Simulation summary

DFT-PBEsol run on otherwise H-terminated Si(111), band of the Si-H stretch of SiH bonded to three Si (one mode per cell) at the reacting site after the step Si2H6(g) → Si2H5* + H* (at two neighbouring top atoms (bare Si and bare Si)), 1.2 nm² surface cell (remark: the product may have lower forms) finished: harmonic frequency = 2084 cm⁻¹
r2SCAN+rVV10 run on clean Rh(111), band of the antisymmetric deformation of CH3 bonded to two Rh (the higher in wavenumber of 2 such; one mode per cell) at the reacting site after the step OMe* → O* + CH3* (earlier: OMe is adsorbed alone), 1.0 nm² surface cell (remark: such values missed their lab check in r2SCAN+rVV10; the product may have lower forms) finished: harmonic frequency = 1430 cm⁻¹, harmonic frequency ω of the deuterated analog (D for H) = 1035 cm⁻¹
r2SCAN+rVV10 run on alpha-cristobalite SiO₂ (101) surface carrying 4.9 × 10¹⁴ single silanols/cm², loss peak (mostly the O-H stretch of weakly hydrogen-bonded OH bonded to Si; the lower in wavenumber of 2 such) in the infrared difference spectrum (after less before, reacting groups only, field normal to the surface, 20 cm-1 line width) of the step Ru(chd)(CO)3 → Ru(chd)(CO)2* + CO (chd = 1,3-cyclohexadiene), 1.6 nm² surface cell (remark: such values missed their lab check in r2SCAN+rVV10; the product may have lower forms) finished: harmonic frequency = 3703 cm⁻¹
DFT-r2SCAN run on bixbyite In₂O₃, Mo at the In position neighboring Si at the In position, charge +2, C1 symmetry, further mode above the host's phonon bands: the highest of 2, largest on an O with 3 In as neighbours finished: harmonic vibrational frequency = 666 cm⁻¹
rev-vdW-DF2 run on hydroxylated hexagonal La₂O₃(0001) surface with 10.0 OH/nm², band of the O-H stretch of OH bonded to three La (the higher in wavenumber of 2 such; 3 modes per cell) at the reacting site before the step O-H* + MoO2Cl2 → O-MoO2Cl* + HCl, 1.2 nm² surface cell (remark: such values missed their lab check in r2SCAN+rVV10; one of several forms of this termination) finished: harmonic freq. (intensity-weighted avg.) = 3690 cm⁻¹
DFT-PBEsol run on amorphous InGaZnO₄ surface model (OH coverage = 6.9 nm⁻²), band of the Ga-O stretch of OH bonded to Ga (mixed with the bend of OH bonded to two Zn; the lower in wavenumber of 2 such; 2 modes per cell) at the reacting site before the step O-H* + HfCl4 → O-HfCl3* + HCl, 1.2 nm² surface cell (remark: such values missed their lab check in r2SCAN+rVV10; one small patch, and a learned potential made the glass) finished: harmonic freq. (intensity-weighted avg.) = 615 cm⁻¹
DFT-PBEsol run on Ge(111) with 100% of its topmost atoms present as Ge–H (one H each), band of the rock of CH3 bonded to Si (mixed with the antisymmetric Si-C stretch of CH3 bonded to Si; the 2nd highest in wavenumber of 3 such; 2 modes per cell) at the reacting site after the step Ge-H* + SiMe3(NMe2) → Ge-SiMe3* + HNMe2, 1.2 nm² surface cell (remark: the product may have lower forms) finished: harmonic freq. (intensity-weighted avg.) = 726 cm⁻¹
r2SCAN+rVV10 run on β-Si3N4(0001) with 6.0 NH2 and 6.0 NH per nm², band of the twist of NH2 bonded to Hf and Si (mixed with the wag of NH2 bonded to Hf and Si; 2 modes per cell) at the reacting site before the step N-HfCl3* + N2H4 → N-HfCl2(NHNH2)* + HCl (earlier: HfCl4 binds at N-H and loses Cl as HCl), 1.5 nm² cell (remark: such values missed their lab check in r2SCAN+rVV10) finished: harmonic freq. (intensity-weighted avg.) = 972 cm⁻¹, harmonic frequency ω of the deuterated analog (D for H) = 743 cm⁻¹
DFT-PBEsol run on (2×2)-O/Ir(111), 0.25 ML in fcc hollow sites, band of the bend of CH bonded to two C and Ru (the 5th highest in wavenumber of 6 such; 7 modes per cell) at the reacting site after the step Ru(EtCp)2 → C14H17Ru* + H* (Ru(EtCp)2 dissociates at a C-H bond of an ethyl's CH3), 1.0 nm² surface cell (remark: such values missed their lab check in r2SCAN+rVV10; the product may have lower forms) finished: harmonic freq. (intensity-weighted avg.) = 841 cm⁻¹
DFT-PBEsol run on clean Mo(110), band of the bend of OH bonded to three Mo (the lower in wavenumber of 2 such; one mode per cell) at the reacting site before the step OH* → O* + H* (earlier: OH is adsorbed alone), 1.1 nm² surface cell (remark: such values missed their lab check in r2SCAN+rVV10) finished: harmonic frequency = 546 cm⁻¹
DFT-PBEsol run on bare Ru(0001), band of the in-plane vibration of H bonded to three Ru (the higher in wavenumber of 2 such; one mode per cell) at the reacting site after the step SiHMe3 → SiMe3* + H*, 1.0 nm² cell (remark: such values missed their lab check in r2SCAN+rVV10; the product may have lower forms) finished: harmonic frequency = 855 cm⁻¹
RPBE at r2SCAN's lattice run on hafnon (HfSiO₄), B at the Si position neighboring Y at the Hf position, charge 0, Cs symmetry, local vibrational mode: the highest of 3 (remark: its lab check passed, but had no case like this) finished: harmonic vibrational frequency = 1210 cm⁻¹
r2SCAN+rVV10 run on surface-hydroxylated α-Al₂O₃(0001) with bridge-bonded OH at an areal density of 15.3 nm⁻², band of the bend of OH bonded to two Al (the 2nd highest in wavenumber of 3 such; one mode per cell) at the reacting site after the step O-H* + O-Hf(OH)3* → (O)2Hf(OH)2* + H2O (earlier: HfCl4 binds at O-H and loses Cl as HCl, then H2O replaces the grafted group's Cl with OH, releasing HCl (three times)), 1.4 nm² surface cell (remark: such values missed their lab check in r2SCAN+rVV10; the product may have lower forms) finished: harmonic frequency = 942 cm⁻¹, harmonic frequency ω of the deuterated analog (D for H) = 710 cm⁻¹
DFT-r2SCAN run on Ga1 N1, B at the Ga position neighboring S at the N position, charge +1, Cs symmetry, local vibrational mode: the 8th highest of 8, mostly of atoms other than the defect's B, in a phonon gap (remark: its lab check passed, but had no case like this) finished: harmonic vibrational frequency = 389 cm⁻¹, harmonic wavenumber ω for ³⁴S labelling of a single ³²S site at a distance of 2.09 Å from the defect B atom = 381 cm⁻¹
DFT-PBEsol run on clean Al(111), band of the bend of CH bonded to two C and Ru (mixed with the C-C stretch of CH bonded to two C and Ru; the 4th highest in wavenumber of 6 such; 2 modes per cell) at the reacting site after the step RuCp2 → Ru(C5H5)* + C5H5*, 1.1 nm² surface cell (remark: such values missed their lab check in r2SCAN+rVV10; the product may have lower forms) finished: harmonic freq. (intensity-weighted avg.) = 982 cm⁻¹
DFT-r2SCAN run on As1 Ga1, Ga vacancy neighboring a H interstitial defect, charge -2, C3v symmetry, local vibrational mode: the highest of 2, mainly a stretch of As-H finished: harmonic vibrational frequency = 2166 cm⁻¹, harmonic mode frequency ω (64-site supercell, Brillouin zone sampled at one point) = 2176 cm⁻¹, harmonic frequency with the defect's H replaced by D = 1542 cm⁻¹
rev-vdW-DF2 run on hydroxylated monoclinic HfO2(-111), with 2.3 terminal OH and 2.3 bridging OH per nm², band of the antisymmetric stretch of H bonded to Hf and Si (the lower in wavenumber of 2 such; one mode per cell) at the reacting site after the step O-H* + SiH3(NSi2H6) → O-SiH3* + disilazane, 1.3 nm² cell (remark: such values missed their lab check in r2SCAN+rVV10; the product may have lower forms) finished: harmonic frequency = 1438 cm⁻¹
PBEsol at r2SCAN's lattice run on CuAu-type In₀.₅Ga₀.₅As, Si at the In position neighboring Zn at the Ga position, In and Ga in alternate (001) planes (the real alloy is mostly random), charge 0, C1 symmetry, local vibrational mode: the 3rd highest of 3 finished: harmonic mode frequency ω (64-site supercell, Brillouin zone sampled at one point) = 341 cm⁻¹
rev-vdW-DF2 run on clean Au(111), band of the symmetric N-C stretch of CH3 bonded to N (one mode per cell) at the reacting site after the step SiMe3(NMe2) → SiMe3* + NMe2*, 1.2 nm² surface cell (remark: such values missed their lab check in r2SCAN+rVV10; the real surface's full reconstruction is left out; the product may have lower forms) finished: harmonic frequency = 891 cm⁻¹
RPBE run on 2H-WSe₂, Mo at the W position neighboring a H interstitial defect, 2H polytype, at the measured lattice, charge +1, Cs symmetry, local vibrational mode: the 3rd highest of 3 found about its light atoms finished: harmonic vibrational frequency = 720 cm⁻¹
PBEsol at r2SCAN's lattice run on diamond (C), substitutional Be atom neighboring a H interstitial defect, charge 0, Cs symmetry, local vibrational mode: the 3rd highest of 3 (remark: may depend on the cell's size and k-points) finished: harmonic vibrational frequency = 1345 cm⁻¹
DFT-r2SCAN run on 2H-MoS₂ in P6₃/mmc, No. 194, O at the S position neighboring O at the S position, 2H polytype, at the measured lattice, charge 0, D3h symmetry, local vibrational mode: the 2nd highest of 4, shared by the defect's O and O finished: harmonic vibrational frequency = 530 cm⁻¹, harmonic vibrational wavenumber after ¹⁶O → ¹⁸O substitution of both defect O atoms = 511 cm⁻¹
DFT-r2SCAN run on zinc-blende ZnSe in F-43m, Cl on Se's site next to N on Se's site, charge 0, Cs symmetry, local vibrational mode: the 4th highest of 4, mostly of atoms other than the defect's N (remark: may lie within the host's longitudinal optical band) finished: harmonic vibrational frequency = 263 cm⁻¹
rev-vdW-DF2 run on 2×1 Si₀.₂₅Ge₀.₇₅(001) with an adlayer of hydrogen everywhere but the reacting site, band of the rock of BH2 bonded to two Si (mixed with the twist of BH2 bonded to two Si; one mode per cell) at the reacting site after the step B2H6(g) → BH3* + BH3(g) (at the two atoms of one dimer (bare Si and bare Si)), 2.5 nm² surface cell (remark: the product may have lower forms) finished: harmonic frequency = 565 cm⁻¹